Computed values

| crystal | space group | functional | density of states within about 0.2 eV of the Fermi level [states/eV per atom] |
|---|---|---|---|
| Co2 Nb1 Si4 Ta1 | No. 115 | hybrid DFT (HSE06) | 0.470 |